r2SCAN+SOC gives Ga$_{4}$N$_{3}$As (P3m1, trigonal) (-3% uniaxial strain along [1-100]) an electronic density of states near the Fermi level (within about 0.2 eV) of 0.100 states/eV per atom, a strain energy of 7.356 meV/atom and an axial stress under uniaxial loading (tensile positive) of -5.735 GPa.
r2SCAN meta-GGA gives V$_{4}$Rh (C2/m, monoclinic) an E$_{form}$ of -0.25 eV atom⁻¹.
vdW-DF3-opt1 gives HfZrSnS$_{6}$ (Cm, monoclinic) (+2% biaxial strain in the (001) plane) a computed smallest direct gap of 0.882 eV.
HSE06 hybrid DFT gives CaS2 (C2/c) (remark: doubtful) an average electron effective mass of 0.33 m_e.